DFT results

Calculations on TiReS3Se in P3m1 with rVV10 (remark: without LO-TO splitting) yield a top zone-centre optical mode of 382 cm⁻¹.
With r²SCAN, we obtain for orthorhombic Cu₅Ga in Cmmm, no. 65 (+1% biaxial strain in the (001) plane) (remark: without LO-TO splitting) a top zone-centre optical mode of 236 cm⁻¹.
Calculations on LiNbIrTl in F-43m with PBEsol (remark: without LO-TO splitting) yield a top zone-centre optical mode of 386 cm⁻¹.
With LDA, we obtain for In3SbTe2 in Immm (at 0.5 GPa) (remark: without LO-TO splitting) a top zone-centre optical mode of 138 cm⁻¹.
Calculations on tetragonal AuNi₂Sn in P4/mmm, no. 123 with HSE06 (remark: without LO-TO splitting) yield a top zone-centre optical mode of 212 cm⁻¹.
With PBEsol, we obtain for rhombohedral BaB₂SnO₆ in R3̄, no. 148 (-1% biaxial strain in the (0001) plane) (remark: without LO-TO splitting) a top zone-centre optical mode of 1232 cm⁻¹.
Calculations on tetragonal lithium orthoniobate in I4/mmm, no. 139 with PBEsol (remark: without LO-TO splitting) yield a top zone-centre optical mode of 683 cm⁻¹.
With PBEsol, we obtain for monoclinic In₆GaAs₃Sb₄ in Cm, no. 8 (at 2 GPa) (remark: without LO-TO splitting) a top zone-centre optical mode of 242 cm⁻¹.